First-principles data

Formula	Space group	Case	Method	Remark	Result
Ga₄P₂SbAs	No. 8	superlattice period 1 + 1	r²SCAN	-	directional harmonic mean hole mass ⟨1/mh*⟩⁻¹ 0.177 m₀
ScRbSeS	No. 6	superlattice period 3 + 3	HSE	doubtful	directional harmonic mean hole mass ⟨1/mh*⟩⁻¹ 0.565 m₀
GaAlAg₂O₄	No. 187	superlattice period 2 + 2	GGA-PBEsol	-	directional harmonic mean hole mass ⟨1/mh*⟩⁻¹ 1.172 m₀
GaInAg₂O₄	No. 10	superlattice period 1 + 1	GGA-PBEsol	-	directional harmonic mean hole mass ⟨1/mh*⟩⁻¹ 0.676 m₀
SnSe₂	No. 122	-	GGA-PBEsol	doubtful: it relaxed to a cell whose proportions differ from the given one's by over 8%	directional harmonic mean hole mass ⟨1/mh*⟩⁻¹ 0.305 m₀
VTaBi₂O₈	No. 13	superlattice period 2 + 2	r²SCAN	-	directional harmonic mean hole mass ⟨1/mh*⟩⁻¹ 0.792 m₀
Mo₂MnMgO₈	No. 2	superlattice period 2 + 2	GGA-PBEsol	not the ground state; doubtful	directional harmonic mean hole mass ⟨1/mh*⟩⁻¹ 1.177 m₀
KRbGd2Se2S2	P2/m	1 + 1 superlattice	GGA-PBEsol	-	directional harmonic mean hole mass ⟨1/mh*⟩⁻¹ 0.413 m₀; arithmetic mean of the Voigt and Reuss shear moduli 25.02 GPa; Hill-averaged Young's modulus 62.28 GPa; largest normal-mode wavenumber at the simulation cell's Brillouin-zone center 231.6 1/cm; maximum atom-resolved spin moment 6.931 Bohr magnetons; polycrystalline Poisson's ratio ν (Hill average) 0.244